First-principles data

Ag$_{5}$Ge$_{2}$O$_{6}$ in #162
functional: DFT (r2SCAN)
reflectance at 450 nm: 21 %
reflectance at 550 nm: 17 %
reflectance at 633 nm: 21 %
reflectance at 650 nm: 22 %

Fe$_{8}$Sn$_{2}$B$_{3}$ in #59
functional: DFT (r2SCAN)
Sn magnetic moment: -0.06 μB

Nb$_{4}$Pd$_{4}$Pt$_{3}$ in #12
functional: DFT (r2SCAN)
interband imaginary permittivity ε″ at 3 eV: 22
interband imaginary permittivity ε″ at 5 eV: 11

PbCo(SeO4)2 in C2/m
functional: r2SCAN+U
V$_{zz}$(Pb): -18.3 ×10²¹ V/m²
EFG asymmetry parameter η at the Pb site: 0.04
V$_{zz}$(Co): -8.43 ×10²¹ V/m²
EFG asymmetry parameter η at the Co site: 0.76
modulus of the cobalt nuclear quadrupole coupling e²Qq/h: 85.6 MHz
highest-frequency Co NQR line: 17.2 MHz

LiSrP in #187
functional: DFT (r2SCAN)
energy above the convex hull: 89 meV/atom
cohesive energy E$_{c}$: 3.32 eV atom⁻¹
density ρ: 3.09 g/cc

Rb2NbS3 in P-1
functional: r2SCAN+SOC
valence-band spin splitting: 0.00 meV
valence-band spin-splitting coefficient α: 0.00 eV Å
spin splitting of the conduction band: 0.00 meV
conduction-band spin-splitting coefficient α: 0.00 eV Å

ZrPd$_{6}$Ga in #123
functional: DFT (r2SCAN)
second-order elastic constant C$_{11}$: 241 GPa
second-order elastic constant C$_{12}$: 152 GPa
second-order elastic constant C$_{13}$: 148 GPa
second-order elastic constant C$_{33}$: 236 GPa
second-order elastic constant C$_{44}$: 93.2 GPa
second-order elastic constant C$_{66}$: 86.0 GPa

ordered Hf$_{0.75}$Ti$_{0.25}$Si in #6
functional: DFT (r2SCAN)
volume-specific absorption cross-section σ$_{abs}$/V of a small sphere in H₂O (400–700 nm): 14 μm²/μm³
volume-specific absorption cross-section σ$_{abs}$/V of a small sphere in H₂O (700–1350 nm): 4.9 μm²/μm³

BaSbTe$_{2}$F in #129
functional: r2SCAN+rVV10 shifted to the HSE06 gap
n(0): 7.59
high-frequency dielectric constant: 57.7
birefringence Δn at long wavelengths: 5.718
birefringence Δn at 589 nm: 2.363
energy at which direct absorption first reaches 1 per micrometre: 0.28 eV
calculated absorption onset energy minus bandgap: 0.00 eV

ScNi$_{9}$Sn$_{2}$ in #123
functional: DFT (r2SCAN)
magnetic polarization J: 0.072 T
spin polarization ratio at the Fermi level: -58 %

C$_{4}$H$_{10}$CuIN$_{2}$ in #12
functional: hybrid DFT (HSE06)
calculated band-gap energy: 3.87 eV

Tl$_{2}$MnCl$_{4}$ in #11
functional: r2SCAN+U+rVV10
separation of the two highest valence bands in the VBM spin channel: 0.02 eV